DFT results

According to r²SCAN, Mn(CN)2 (P42nm) has a largest atomic moment of 3.82 μB, a magnetisation of 0.00 T and a lead of parallel spins over the best other order of -84 meV per magnetic atom.

According to r²SCAN, UCr2B6 (Immm) has a largest atomic moment of 1.46 μB, a magnetisation of 0.00 T, a size of the spin polarisation at Fermi level of 0.0 % and a lead of parallel spins over the best other order of -13 meV per magnetic atom.

At the r²SCAN level, ThMn2AlGe (P4/nmm, No. 129) shows a largest atomic moment of 3.71 μB, a magnetisation of 0.00 T, a size of the spin polarisation at Fermi level of 0.0 % and a lead of parallel spins over the best other order of -71 meV per magnetic atom.

According to PBE+U, Ba2MnSbO6 (R-3m, No. 166) has a largest atomic moment of 4.20 μB, a magnetisation of 0.00 T and a lead of parallel spins over the best other order of -15 meV per magnetic atom.

At the r2SCAN+U level, Nd4Fe3O12 (R-3) (remark: 4f moments left out; the magnetic order is undecided) shows a largest atomic moment of 3.60 μB, a magnetisation of 0.64 T, a size of the spin polarisation at Fermi level of 100 % and a lead of parallel spins over the best other order of 0.0 meV per magnetic atom.

At the r2SCANh level, CrS (P4/nmm, No. 129) shows a largest atomic moment of 3.33 μB and a magnetisation of 0.00 T. Experimentally, CrS (monoclinic, C2/c) has an ordered moment of 3.4 μB (for Cr, neutron diffraction).

At the r²SCAN level, TlMo3O8 (P-3m1, No. 164) shows a largest atomic moment of 1.38 μB, a magnetisation of 0.00 T and a lead of parallel spins over the best other order of -61 meV per magnetic atom.

At the r2SCAN+U level, MnCr2O6 (P-1, No. 2) shows a largest atomic moment of 2.69 μB, a magnetisation of 0.91 T, a size of the spin polarisation at Fermi level of 100 % and a lead of parallel spins over the best other order of 21.1 meV per magnetic atom.

According to GGA-PBE, K5Mn6Sb4As2 (I4/mmm, No. 139) has a largest atomic moment of 3.80 μB and a lead of parallel spins over the best other order of -326 meV per magnetic atom.

According to r2SCAN+U, CsCo2F7 (Pmma, No. 51) has a largest atomic moment of 3.08 μB, a magnetisation of 0.00 T and a lead of parallel spins over the best other order of -152 meV per magnetic atom.

According to r2SCAN+U, FeCrO4 (Pc, No. 7) has a largest atomic moment of 3.86 μB, a magnetisation of 0.00 T and a lead of parallel spins over the best other order of -27 meV per magnetic atom.

According to r2SCAN+U+rVV10, MnFe2O2F4 (P42/mnm, No. 136) has a largest atomic moment of 4.01 μB, a magnetisation of 0.00 T and a lead of parallel spins over the best other order of -156 meV per magnetic atom.

According to r2SCAN+rVV10, CsNiS2 (Immm, No. 71) has a largest atomic moment of 1.05 μB, a magnetisation of 0.00 T and a lead of parallel spins over the best other order of -121 meV per magnetic atom.

At the r2SCAN+U+rVV10 level, PbMn2O4 (C2221) shows a largest atomic moment of 3.25 μB, a magnetisation of 0.00 T and a lead of parallel spins over the best other order of -23.9 meV per magnetic atom.

According to r²SCAN, SrLaCuFeO5 (Pmmm, No. 47) has a largest atomic moment of 3.53 μB, a magnetisation of 0.00 T and a lead of parallel spins over the best other order of -131 meV per magnetic atom.

According to GGA-PBE, V2SiO4 (Fd-3m) has a largest atomic moment of 1.78 μB, a magnetisation of 0.00 T and a lead of parallel spins over the best other order of -332 meV per magnetic atom.